Computed values

Pca2₁ Hf0.5Zr0.5O2 with Lu on 12.5% and Nb on 12.5% of the cation sites, fully relaxed at zero stress, one Hf12Zr12Lu4Nb4O64 special quasirandom structure, uniform switching path that exchanges the polar and spacer layers by GGA-PBEsol (remark: not checked against measurements) -> total energy change on polarization reversal with the dopant configuration frozen -4.6 meV per formula unit, Ps = ΔP/2 along the c axis 54.3 μC/cm²
ZrO2 in the polar orthorhombic Pca2_1 structure with Mo replacing 6.25% of the cations and 3.12% of the cation sites left empty for charge compensation, fully relaxed at zero stress, one Zr29Mo2O64 special quasirandom structure, uniform switching path that exchanges the polar and spacer layers by GGA-PBEsol (remark: not checked against measurements) -> total energy change on polarization reversal with the dopant configuration frozen 9.1 meV per formula unit, Ps = ΔP/2 along the c axis 56.6 μC/cm²